Calculated properties

cyclo[CCHCH(O)CH2CH2CH]* + O* → cyclo[CCCH2CH2CH(O)CH]* + OH* on Ru(0001) | harmonic transition-state theory on r²SCAN+rVV10//rev-vdW-DF2 (remark: the same calculation in rev-vdW-DF2 missed its lab check on barriers) | base-10 logarithm of the per-site forward rate constant in s⁻¹ at 200 °C and unit coverages -1.4 | base-10 logarithm of the per-site forward rate constant in s⁻¹ at 300 °C and unit coverages 1.1 | base-10 logarithm of the per-site forward rate constant in s⁻¹ at 400 °C and unit coverages 2.9 | log10 of the backward rate constant in site⁻¹ s⁻¹ at 300 °C and unit coverages 4.5
reaction Mo(N(CH3)2)4* + O* → Mo(CH3NCH2)(N(CH3)2)3* + OH* on Mo(321) | harmonic transition-state theory on RPBE//rev-vdW-DF2 | base-10 logarithm of the per-site forward rate constant in s⁻¹ at 200 °C and unit coverages 7.8 | base-10 logarithm of the per-site forward rate constant in s⁻¹ at 300 °C and unit coverages 8.8 | base-10 logarithm of the per-site forward rate constant in s⁻¹ at 400 °C and unit coverages 9.6 | log10 of the backward rate constant in site⁻¹ s⁻¹ at 300 °C and unit coverages 3.7